{"formula": "CdZn2S2Se", "sg": "Cmc21", "xc": "PET-OMAD-S (machine-learned potential)", "ΔEf [eV per atom]": -0.72}
{"formula": "Rb2LiTcO4", "sg": "I-4", "xc": "r2SCAN-L", "ΔEf [eV per atom]": -1.77}
{"formula": "NbCo", "sg": "P2/m", "xc": "PET-OMat-S (machine-learned potential)", "ΔEf [eV per atom]": -0.05}
{"formula": "CaYAu2Ge2", "sg": "P-3m1", "xc": "PET-OMat-S (machine-learned potential)", "ΔEf [eV per atom]": -0.75}